First-principles data

formula; system; theory; remark; dissolution energy of monoclinic TaON in the host, releasing monoclinic ZrO₂ [eV per Ta]
a free-standing (-111) film of 6 cation layers cut from monoclinic (P21/c) ZrO2; bare, doped with 1 Ta for Zr and 1 N for O per 44 Å² cell, dopants in the middle layers; one-shot HSE06 on r²SCAN+rVV10 orbitals and geometries; not checked against measurements; 0.524